[r²SCAN] Ge6 Y5 [Cmmm], silicon at the germanium position (SiGe) (9-fold site), 1 in every 18 substituted: substitution energy = 0.20 eV
[PBEsol] Ag1 Pd1 Zr1 [P6_3/mmc]: density of states within about 0.2 eV of the Fermi level = 0.672 states/eV per atom, shear modulus (Hill average) = 31.19 GPa, Young's modulus (Hill average) = 87.42 GPa, elastic constant C11 = 192.3 GPa, elastic constant C12 = 142.3 GPa, elastic constant C13 = 113.7 GPa
[r²SCAN] Ag3 Al1 Zn3 [P6_3/m], (0001) surface, 6.7 Å thick film: work function = 4.60 eV
[PET-OMat-S (machine-learned potential)] Ag3 Al8 Au4 Pt1 [P1]: shear modulus (Hill average) = 26.90 GPa, Young's modulus (Hill average) = 73.82 GPa, highest zone-centre vibration of the computed cell = 328.6 cm⁻¹, Poisson's ratio (Hill average) = 0.372, longitudinal speed of sound in a polycrystal = 3.803 km/s, transverse speed of sound in a polycrystal = 1.717 km/s
[r2SCAN+rVV10] Co1 Hf1 Sc1 Zn1 [P4mm], (110) surface, 9.0 Å thick film (remark: doubtful: it includes the strain energy of another functional's geometry): surface energy = 1.98 J/m²
[B3LYP] Fe1 H2 O5 P1 [C2/c], nitrogen at the oxygen position (NO) (next to 2 H), doped with 3.33% nitrogen (remark: not the ground state): calculated widest gap near the Fermi level = 1.819 eV, calculated gap between filled and empty levels = 1.819 eV, net spin moment of the cell = 29 μB, largest spin moment on one atom = 4.119 μB
[PET-OMat-S+D3(BJ) (machine-learned potential)] Cs2TiClBr5 [I4mm]: elastic constant C44 = 8.15 GPa, Poisson's ratio (Hill average) = 0.282, longitudinal speed of sound in a polycrystal = 2.243 km/s, transverse speed of sound in a polycrystal = 1.235 km/s, elastic Debye temperature = 127.0 K
[rev-vdW-DF2] Cd3 Se1 Te4 Zn2 [R3m]: hole mass (harmonic mean over directions) = 0.142 m_e
[rVV10] Au1 Cu1 F5 [C2/c], neutral fluorine-site vacancy (VF) (next to 1 Au), 28-atom cell, chemical potentials of the pure elements: formation energy = 2.18 eV
[WC] TiCoGeSi [Pmn21], (100) surface, 3.8 Å film: work function = 4.64 eV
[SOGGA] B4 Ca2 Ni1 Rh4 [Fmmm] (remark: doubtful: the average over energy may be far from the value at the Fermi level itself, and can even change the other way): density of states within about 0.4 eV of the Fermi level = 0.197 states/eV per atom
[r²SCAN] Co1 Fe5 Si2 [P-4m2], platinum at the cobalt position (PtCo), 1 in every 4 substituted: lattice constant a = 4.015 Å, lattice constant c = 5.577 Å, mean distance from the doped site to its 8 nearest neighbours = 2.526 Å, change in volume per atom = 2.133 %
[HSE06] Pd1 Pt3 [P6_3/mmc], (0001) surface, 7.0 Å thick film: work function = 5.90 eV
[PBEsol] Ge1 La2 Rh3 [P6_3/mmc], (10-10) surface, 9.7 Å thick film: calculated band gap = 0.00 eV
[r2SCAN+D3(BJ)-ATM] Ac1 Na2 Sb1 Te4 [P2/m], phosphorus at the tellurium position (PTe) (next to 2 Ac, 3 Na and 1 Sb), 1 in every 16 substituted (remark: doubtful: the cells may differ in a second way, such as a distortion that only some of them made, so their differences needn't come from the stated change): calculated widest gap near the Fermi level = 1.250 eV
[PBEsol] Ca1 In5 Pd1 [P4/mmm], neutral calcium-site vacancy (VCa), 28-atom simulation cell (remark: doubtful): density of states within about 0.4 eV of the Fermi level = 0.369 states/eV per atom